At the r2SCAN meta-GGA level, tetragonal ScIrGaAl4 [P4/mmm, No. 123] shows a Sc 3d PDOS at EF (states/eV/Sc atom) of 0.55, an Ir 5d PDOS at EF (states/eV/Ir atom) of 0.24, a Ga 4s PDOS at EF (states/eV/Ga atom) of 0.010, a Ga 4p PDOS at EF (states/eV/Ga atom) of 0.17 and an Al 3p PDOS at EF (states/eV/Al atom) of 0.15.
According to r2SCAN meta-GGA, monoclinic Y5Sc2 [C2/c, No. 15] has an Y 4d PDOS at EF (states/eV/Y atom) of 0.77 and a Sc 3d PDOS at EF (states/eV/Sc atom) of 0.81.
According to r2SCAN+rVV10, TaNiTe2 [Pmna] has a Ni 3d PDOS at EF (states/eV/Ni atom) of 0.36, a Ta 5d PDOS at EF (states/eV/Ta atom) of 0.85, a Te 5s PDOS at EF (states/eV/Te atom) of 0.008 and a Te 5p PDOS at EF (states/eV/Te atom) of 0.18.
At the r2SCAN meta-GGA level, tetragonal Ti2RhAu [P4/mmm, No. 123] shows a Ti 3d PDOS at EF (states/eV/Ti atom) of 1.11, a Rh 4d PDOS at EF (states/eV/Rh atom) of 0.24 and an Au 5d PDOS at EF (states/eV/Au atom) of 0.12.
At the r2SCAN+U level, tetragonal BaYCoMnO5 [P4mm, No. 99] shows a Ba 5d PDOS at EF (states/eV/Ba atom) of 0.003, an Y 4d PDOS at EF (states/eV/Y atom) of 0.009, a Co 3d PDOS at EF (states/eV/Co atom) of 0.12, a Mn 3d PDOS at EF (states/eV/Mn atom) of 0.39 and an O 2p PDOS at EF (states/eV/O atom) of 0.079.
According to r2SCAN meta-GGA, tetragonal Rh5Pt4 [I4/mmm, No. 139] has a Rh 4d PDOS at EF (states/eV/Rh atom) of 1.93 and a Pt 5d PDOS at EF (states/eV/Pt atom) of 1.17.
According to r2SCAN+U, Sr3Ni2O6 [I4/mmm] has a Sr 4d PDOS at EF (states/eV/Sr atom) of 0.024, a Ni 3d PDOS at EF (states/eV/Ni atom) of 0.32 and an O 2p PDOS at EF (states/eV/O atom) of 0.37.
According to r2SCAN meta-GGA, tetragonal Ti2FeNi9 [P4/mmm, No. 123] has a Ti 3d PDOS at EF (states/eV/Ti atom) of 0.15, a Fe 3d PDOS at EF (states/eV/Fe atom) of 0.12 and a Ni 3d PDOS at EF (states/eV/Ni atom) of 0.38.
According to r2SCAN meta-GGA, Zr5TaSi4 [P4/m] has a Zr 4d PDOS at EF (states/eV/Zr atom) of 0.79, a Ta 5d PDOS at EF (states/eV/Ta atom) of 0.85 and a Si 3p PDOS at EF (states/eV/Si atom) of 0.095.
At the r2SCAN meta-GGA level, orthorhombic Pt2PdAl [Fmmm, No. 69] shows a Pt 5d PDOS at EF (states/eV/Pt atom) of 0.56, a Pd 4d PDOS at EF (states/eV/Pd atom) of 0.57 and an Al 3p PDOS at EF (states/eV/Al atom) of 0.12.
At the r2SCAN meta-GGA level, tetragonal MgHf2Ga2 [P4/mbm, No. 127] shows a Hf 5d PDOS at EF (states/eV/Hf atom) of 0.61, a Ga 4s PDOS at EF (states/eV/Ga atom) of 0.004 and a Ga 4p PDOS at EF (states/eV/Ga atom) of 0.16.
According to r2SCAN+rVV10, monoclinic SnSbP [Cm, No. 8] has a Sn 5s PDOS at EF (states/eV/Sn atom) of 0.055, a Sn 5p PDOS at EF (states/eV/Sn atom) of 0.16, a Sb 5s PDOS at EF (states/eV/Sb atom) of 0.027, a Sb 5p PDOS at EF (states/eV/Sb atom) of 0.19 and a P 3p PDOS at EF (states/eV/P atom) of 0.13.
At the r2SCAN meta-GGA level, tetragonal Ca2MgAu4Zn3 [P-4m2, No. 115] shows a Ca 3d PDOS at EF (states/eV/Ca atom) of 0.44, an Au 5d PDOS at EF (states/eV/Au atom) of 0.053 and a Zn 3d PDOS at EF (states/eV/Zn atom) of 0.005.
At the r2SCAN meta-GGA level, cubic Ta2MnRu [Fm-3m, No. 225] shows a Ta 5d PDOS at EF (states/eV/Ta atom) of 0.71, a Mn 3d PDOS at EF (states/eV/Mn atom) of 0.40 and a Ru 4d PDOS at EF (states/eV/Ru atom) of 0.85.
According to r2SCAN meta-GGA, tetragonal La3YSn12 [P4/mmm, No. 123] has a La 5d PDOS at EF (states/eV/La atom) of 0.51, a La 4f PDOS at EF (states/eV/La atom) of 0.25, an Y 4d PDOS at EF (states/eV/Y atom) of 0.53, a Sn 5s PDOS at EF (states/eV/Sn atom) of 0.094 and a Sn 5p PDOS at EF (states/eV/Sn atom) of 0.49.
According to r2SCAN meta-GGA, hexagonal Ca2MgIr3 [P6_3/mmc, No. 194] has a Ca 3d PDOS at EF (states/eV/Ca atom) of 0.18 and an Ir 5d PDOS at EF (states/eV/Ir atom) of 1.48.